Computed values

| Compound | Case | Method | Remark | Result |
|---|---|---|---|---|
| O vacancy in the near-interface region of La-doped HfO2/SiO2 on Si(001) | 1.0 Å into the amorphous HfO2 from interface 2, the first interface of SiO2 with HfO2, total charge 0, reaction: the O vacancy + H2 → 2 H on its cations | HSE06 | one path at one site in one model; not checked against measurements | IS energy referenced to the separated reactants, neutral site and gas-phase H2 0.25 eV; ETS − E(site⁰) − E(H2, gas) 0.75 eV; final-state energy relative to the isolated neutral site and gas-phase H2 -0.34 eV |
| oxygen vacancy near the a-HfO2/a-SiO2 interface (model 2) | 2.6 Å into the amorphous HfO2 from interface 1, total charge 0, reaction: the O vacancy + H2 → 2 H on its cations | HSE06 | one path at one site in one model; not checked against measurements | IS energy referenced to the separated reactants, neutral site and gas-phase H2 0.70 eV; ETS − E(site⁰) − E(H2, gas) 1.32 eV |
| O vacancy in the near-interface region of SiO2 on polar-face 4H-SiC | 5.6 Å into the amorphous SiO2 from interface 2, the C face, (000-1), of 4H-SiC against SiO2, total charge 0, reaction: Si-Si + H2 → Si-H + H-Si | HISS | one path at one site in one model; not checked against measurements | IS energy referenced to the separated reactants, neutral site and gas-phase H2 0.03 eV; ETS − E(site⁰) − E(H2, gas) 2.61 eV; final-state energy relative to the isolated neutral site and gas-phase H2 -0.61 eV |
| vacant O site near the interface of SiO2 on both polar faces of Al0.25Ga0.75N | 5.9 Å into the amorphous SiO2 from interface 1, the metal face, (0001), of Al0.25Ga0.75N against SiO2, total charge 0, reaction: among the atoms of Si-Si + H2, a step that breaks H-H and forms Si-H and Si-H | HSE06 | one path at one site in one model; may include a change elsewhere in the stack; the reactants have a lower arrangement; not checked against measurements | IS energy referenced to the separated reactants, neutral site and gas-phase H2 0.27 eV |
| near-interface O vacancy in HfO2/Si(001) | 1.0 Å into the amorphous HfO2 from interface 2, the lower (001) face of Si against HfO2, total charge 0, reaction: the O vacancy + H2 → 2 H on its cations | HISS | one path at one site in one model; the H2 is bound to the site; may include a change elsewhere in the stack; not checked against measurements | IS energy referenced to the separated reactants, neutral site and gas-phase H2 0.64 eV; ETS − E(site⁰) − E(H2, gas) 0.74 eV; final-state energy relative to the isolated neutral site and gas-phase H2 -0.76 eV |
| regular silicon-oxygen bond near the interface of amorphous Hf0.5Zr0.5O2 on amorphous SiO2 | 1.5 Å into the amorphous SiO2 from interface 1, total charge 0, reaction: Si-O + H2 → Si-H + H-O | HSE06 | one path at one site in one model; not checked against measurements | IS energy referenced to the separated reactants, neutral site and gas-phase H2 0.67 eV; ETS − E(site⁰) − E(H2, gas) 1.37 eV; final-state energy relative to the isolated neutral site and gas-phase H2 0.37 eV |
| O-vacancy defect near the Al2O3–In0.5Ga0.5As(001) (cation-terminated) interface | 5.8 Å into the amorphous Al2O3 from interface 1, the upper cation-terminated (001) face of In0.5Ga0.5As against Al2O3, total charge 0, reaction: the O vacancy + H2 → 2 H on its cations | r2SCAN | one path at one site in one model; the H2 is bound to the site; not checked against measurements | IS energy referenced to the separated reactants, neutral site and gas-phase H2 0.93 eV; ETS − E(site⁰) − E(H2, gas) 0.97 eV; final-state energy relative to the isolated neutral site and gas-phase H2 -1.02 eV |
| vacant oxygen site near the boundary between (11-20)-oriented ZnO and its amorphous Al2O3 overlayer | 5.3 Å into the amorphous Al2O3 from interface 1, total charge 0, reaction: the O vacancy + H2 → 2 H on its cations | r2SCAN | one path at one site in one model; not checked against measurements | IS energy referenced to the separated reactants, neutral site and gas-phase H2 0.37 eV; ETS − E(site⁰) − E(H2, gas) 1.02 eV; final-state energy relative to the isolated neutral site and gas-phase H2 -0.78 eV |